Simulation summary

ordered NiGe$_{0.5}$Si$_{0.5}$ [Pmn2$_{1}$], (100) face, 5.1 Å film / DFT (PBE) / work function 4.49 eV
Rb$_{2}$Pd$_{3}$Se$_{4}$ [Fddd], (010) face, 11.1 Å film / DFT (PBEsol) / work function 4.19 eV
LiMgAs [P4/nmm], (100) face, 9.8 Å film / PBE+D3(BJ) / work function 3.72 eV
Cu$_{3}$In$_{2}$AlO$_{6}$, thin (100)-oriented layer, about 14 Å thick (on the ordered crystal's own axes), with S for the outermost O / DFT (PBEsol) / work function 4.89 eV
WGeSi [I4mm], (100) face, 9.9 Å film / DFT (PBE) / work function 4.82 eV
Ru, (0001) film, about 13 Å thick / DFT (PBEsol) / work function 5.14 eV
manganese bismuth [P6$_{3}$/mmc], (10$\bar{1}$0) face, 7.3 Å film / DFT (PBEsol) / work function 4.43 eV
Co$_{2}$HfSi$_{2}$ [I4/mmm], (100) face, 5.5 Å film / DFT (PBE) / work function 4.52 eV
B2 MgSc [Pm$\bar{3}$m], (110) face, 7.6 Å film / DFT (PBEsol) / work function 3.88 eV
orthorhombic tungsten phosphide, (100) face, 5.7 Å film / DFT (PBE) / work function 5.05 eV
PtPdGeSi [Pmn2$_{1}$], (100) face, 7.2 Å film / SCAN / work function 4.83 eV
MnCoSi [Pnma], (010) face, 5.3 Å film / DFT-LDA / work function 5.00 eV
barium disilicide [P6/mmm], (11$\bar{2}$0) face, 6.2 Å film / DFT (PBEsol) / work function 3.28 eV
ordered Hf$_{0.5}$Zr$_{0.5}$Si [P2$_{1}$/m], (010) face, 5.7 Å film / PW91 / work function 3.55 eV
TaWSe$_{4}$ [C2/m], two-dimensional structure, 2 layers / DFT (PBE) / work function 5.30 eV
TaVN$_{2}$ [Imm2], (100) face, 5.7 Å film / r2SCAN+rVV10 / work function 4.47 eV